DFT results

PBEsol predicts that Li4OBrI (No. 107) has a lowest optical phonon frequency at Γ (imaginary shown as negative) of 71.96 cm^-1, an average high-frequency dielectric constant of 3.894, a mean κ_lat (T = 300 K) of 1.764 W m-1 K-1, an in-plane (⊥ c) lattice thermal conductivity at 300 K of 2.202 W m-1 K-1, a lattice thermal conductivity parallel to c (300 K) of 0.888 W m-1 K-1 and an orientation-averaged phonon thermal conductivity at 300 K for isotopically pure material of 1.774 W m-1 K-1.
r2SCAN gives ZrSi2O6 (No. 12) a lowest optical phonon frequency at Γ (imaginary shown as negative) of 121.3 cm^-1, an average high-frequency dielectric constant of 3.779 and an orientationally averaged refractive index in the long-wavelength limit of 1.944.
PET-MAD-S 1.6 (machine-learned potential) gives Sc2NbZn (No. 123) a lowest optical phonon frequency at Γ (imaginary shown as negative) of 121.5 cm^-1.
PET-OMat-S (machine-learned potential) predicts that Ga5AlP4As2 (No. 156) (uniaxial strain ε = -2% along [11-20]) has a lowest optical phonon frequency at Γ (imaginary shown as negative) of 38.82 cm^-1.
EAM (force field) predicts that WPt2 (Immm) (at 8 GPa) has a lowest optical phonon frequency at Γ (imaginary shown as negative) of 76.47 cm^-1.
r2SCAN+D3(BJ)-ATM gives AlGaSe5 (No. 82) (at 0.5 GPa) a lowest optical phonon frequency at Γ (imaginary shown as negative) of 93.60 cm^-1, an average high-frequency dielectric constant of 9.199, an orientationally averaged refractive index in the long-wavelength limit of 3.033 and a birefringence (ne − no) of -0.687.
r2SCAN gives Cs2Li2TiTe4 (No. 21) a lowest optical phonon frequency at Γ (imaginary shown as negative) of 25.46 cm^-1, an average high-frequency dielectric constant of 4.592 and an orientationally averaged refractive index in the long-wavelength limit of 2.143.
PBEsol predicts that GaTlF6 (No. 148) has a lowest optical phonon frequency at Γ (imaginary shown as negative) of 116.7 cm^-1, an average high-frequency dielectric constant of 2.761 and an orientationally averaged refractive index in the long-wavelength limit of 1.662.
r2SCAN predicts that rubidium hexafluorobromate (No. 166) (+3% biaxial strain parallel to (10-10), zero out-of-plane strain) has a lowest optical phonon frequency at Γ (imaginary shown as negative) of -28.24 cm^-1.
LDA predicts that Cd2SnS3 (No. 164) has a lowest optical phonon frequency at Γ (imaginary shown as negative) of 69.94 cm^-1.
PBEsol predicts that CrB-type YGe (Cmcm) (-1.6% biaxial strain in the (001) plane) has a lowest optical phonon frequency at Γ (imaginary shown as negative) of 114.2 cm^-1.
HSE06 gives Nb2CuGe (No. 123) a lowest optical phonon frequency at Γ (imaginary shown as negative) of 134.3 cm^-1.